DFT results

A Ga atom (bonded to 4 O; 3.78 Å from the defect) at interstitial H (charge -1; as H on metal; nearest metals Ga at 1.7 Å, In at 2.0 Å, In at 2.7 Å, Ga at 3.1 Å and Ga at 3.1 Å) in amorphous phase of InGaZnO4 (270 K/ps quench) was studied in r2SCAN (remark: not checked against measurements; a learned potential made the glass; usually not the lowest form at this charge; without the cell's charged background, about 0.2 eV higher per unit of positive charge; with the core hole its sign may differ), where its initial-state gallium 1s core-electron binding energy minus its mean value in the film without defects equals -0.02 eV and its Ga 1s BE shift (initial state only, same atom, defective minus pristine) equals -0.33 eV.